{"formula": "TaW2Mo8", "sg": "C2/m", "xc": "SevenNet-l3i5 (machine-learned potential)", "remark": "without LO-TO splitting", "ω_max(Γ) [cm^-1]": 219}
{"formula": "In2Y2B3N7", "sg": "Imm2", "xc": "PET-OMat-S (machine-learned potential)", "remark": "without LO-TO splitting", "ω_max(Γ) [cm^-1]": 905}
{"formula": "TaSSe", "case": "sheet, +3% uniaxial strain along a shortest lattice vector", "xc": "r2SCAN", "remark": "without LO-TO splitting", "ω_max(Γ) [cm^-1]": 361}
{"formula": "Ba2Sr2SiGe", "sg": "P-4m2", "xc": "vdW-DF-C09", "remark": "without LO-TO splitting", "ω_max(Γ) [cm^-1]": 200}
{"formula": "La2PtNi3", "sg": "R-3m", "xc": "PBEsol", "remark": "without LO-TO splitting", "ω_max(Γ) [cm^-1]": 229}
{"formula": "Ag3GeF7", "sg": "R3m", "xc": "PET-MAD-S 1.6 (machine-learned potential)", "remark": "without LO-TO splitting", "ω_max(Γ) [cm^-1]": 529}
{"formula": "CuGa2S4", "sg": "P-3m1", "xc": "rVV10", "remark": "without LO-TO splitting", "ω_max(Γ) [cm^-1]": 408}
{"formula": "Pb5SO8", "sg": "P21/c", "xc": "PBEsol", "remark": "without LO-TO splitting", "ω_max(Γ) [cm^-1]": 1062}
{"formula": "Ba2CoZnO2S2", "sg": "P3m1", "xc": "CHGNet 0.3.0 (machine-learned potential)", "remark": "without LO-TO splitting", "ω_max(Γ) [cm^-1]": 548}
{"formula": "MgCu2SnSe4", "sg": "I-4", "xc": "PET-OMAD-S (machine-learned potential)", "remark": "without LO-TO splitting", "ω_max(Γ) [cm^-1]": 279}
{"formula": "Sn7Pb6Si", "sg": "R3m", "xc": "PET-MAD-S 1.6 (machine-learned potential)", "remark": "without LO-TO splitting", "ω_max(Γ) [cm^-1]": 278}
{"formula": "YbCd2P2", "sg": "P-3m1", "xc": "r2SCAN", "remark": "without LO-TO splitting", "ω_max(Γ) [cm^-1]": 252}
{"formula": "UNiSn2", "sg": "P4/nmm", "xc": "PET-OMat-S (machine-learned potential)", "remark": "not the ground state; without LO-TO splitting", "ω_max(Γ) [cm^-1]": 176}
{"formula": "Lu6Zn4CdSi", "sg": "Cmmm", "xc": "PBEsol", "remark": "without LO-TO splitting", "ω_max(Γ) [cm^-1]": 254}
{"formula": "InAlAs2", "sg": "P3m1", "case": "-3% biaxial strain in the (11-20) plane, other dimensions held", "xc": "PET-OMAD-S (machine-learned potential)", "remark": "without LO-TO splitting", "ω_max(Γ) [cm^-1]": 364}
{"formula": "Pd9AuSn2", "sg": "P4/mmm", "xc": "PET-OMat-S (machine-learned potential)", "remark": "without LO-TO splitting", "ω_max(Γ) [cm^-1]": 191}